[HSE12s] Au3Cu (100) surface (I4/mmm, No. 139), 7.9 Å film (remark: doubtful: it includes the strain energy of another functional's geometry): surface energy γ = 1.06 J/m2
[PBEsol+DMFT] Co3Ga3Ge (R-3m, No. 166): largest lasting magnetic moment of any d shell in the paramagnetic regime = 0.270 Bohr magnetons, largest unscreened (instantaneous) d-shell local moment = 1.367 Bohr magnetons
[BEEF-vdW] TaMoSiC3 (Cm, No. 8): cell volume per atom = 12.5 Å^3/atom
[PBEsol+D3] BaGa2Se4 (Cccm, No. 66), P on the Se site (site 1 of 2), 1 in 16 (remark: doubtful: it includes the strain energy of another functional's geometry): substitutional energy = 2.35 eV